First-principles data

[DFT-HSE06] Mn3Co intermetallic (space group P6_3/mmc) (remark: doubtful: a missing or small moment may come from starting with too little spin, or none): V/N = 10.0 Å3/atom
[DFT-PBEsol] LuCo4Au intermetallic (space group F-43m): V/N = 13.3 Å3/atom
[rVV10] alpha-SeO2, under +1.5% shear between [110] and [001] (remark: without LO-TO splitting): top zone-centre optical mode = 867 cm-1
[SevenNet-l3i5 (machine-learned potential)] AuPAs (space group P3m1): lowest zone-centre optic mode frequency (negative when imaginary) = -143.3 cm-1
[rVV10] ZrMoS4 (zirconium molybdenum sulfide) (space group Pmmn), under uniaxial strain of +3.6% in the [100] direction, other dimensions fixed (remark: without LO-TO splitting): top zone-centre optical mode = 359 cm-1
[DFT-PBEsol] Pb2ZnSeTe2 (space group I-4m2): lowest zone-centre optic mode frequency (negative when imaginary) = -29.86 cm-1
[DFT-r2SCAN] TiHf2O6 (space group P-31m): average ε∞ = 5.655, direction-averaged n(0) = 2.378, birefringence Δn (ne − no) = -0.090
[r²SCAN+D3(BJ)] NbS2IBr (space group P-1) (remark: doubtful): directionally averaged hole effective mass (harmonic mean) = 1.822 m₀
[DFT-PBEsol] MnAu5 (space group P-62m): DOS within ~0.2 eV of EF = 0.435 states/eV per atom, spin polarization around the Fermi energy = -30.87 %, shear modulus (VRH average) = 34.85 GPa, Young's modulus (Voigt–Reuss–Hill average) = 97.39 GPa, stiffness matrix element C11 = 209.1 GPa, stiffness matrix element C12 = 147.2 GPa
[DFT-r2SCAN] AlBN2 (space group R3m), under an applied pressure of 15 GPa: V/N = 7.8 Å3/atom
[DFT-HSE06] Ca2AgO6I (space group R3), +1.5% uniaxial strain along [1-100]: calculated Eg = 2.82 eV
[DFT-PBEsol] Ru2ZrGe (space group P4/mmm) (remark: doubtful: the cell and its end members may not have kept one structure): ΔH_mix relative to RuGe (Pm-3m) and RuZr (Pm-3m) = -99.18 meV atom⁻¹
[DFT-r2SCAN] ZrNb2Si2 (space group P4/mbm): V/N = 16.7 Å3/atom
[DFT-PBEsol] GeTiO4 (space group Cmmm): enthalpy of formation = -2.42 eV per atom
[PET-OMat-S (machine-learned potential)] BaAlAuGa2 intermetallic (space group Imm2): shear modulus (VRH average) = 28.73 GPa, Young's modulus (Voigt–Reuss–Hill average) = 72.89 GPa, Poisson's ratio (Voigt–Reuss–Hill average) = 0.269, polycrystalline longitudinal sound velocity = 3.568 km/s, vt (polycrystal) = 2.007 km/s, Debye temperature derived from elastic moduli = 232.7 K
[DFT-PBEsol] ScAsS (space group P4/nmm) (remark: doubtful): lowest zone-centre optic mode frequency (negative when imaginary) = -123.7 cm-1